With rev-vdW-DF2, we obtain for SiTeS₄ (space group #10) an average volume per atom of 21.7 A^3/atom.

With DFT (LDA), we obtain for ordered Rb₀.₅K₀.₅Au₂P (space group #82) an E_form of -0.31 eV/atom.

When WB2 (hexagonal) is measured, the density is 12.75 g/cm³. With DFT (r2SCAN), we obtain for tungsten diboride (space group #65) an a of 3.001 angstrom, a b of 5.203 angstrom, a c lattice constant of 3.361 angstrom, a ρ of 13.00 g/cc, an average nearest-neighbor distance ⟨d_NN⟩ of 1.959 angstrom and a mean nearest-neighbour (NN) distance of tungsten for a coordination number of 12 of 2.414 angstrom.

With r2SCAN+SOC, we obtain for LaPt2CuSi2 (space group P-3m1) an E_form of -0.88 eV/atom.